Simulation summary

The Zn-S pair (ZnAl–SN) in wurtzite aluminum nitride (space group #186) (charge +1, spin 1/2, about Cs symmetry, nucleus: Zn with 3 N at 1.91 to 2.14 Å and 1 S at 2.23 Å, part of the defect, 2.14 Å from the atom with the most spin) was studied in HSE06, where its Voronoi spin population of the atom equals 0.050 electrons, its site-projected net spin of s character (PAW sphere) equals -0.011 electrons, its p-projected spin magnetization within the atom's PAW sphere equals 0.023 electrons and its d-orbital spin population in the atom's PAW sphere equals 0.041 electrons.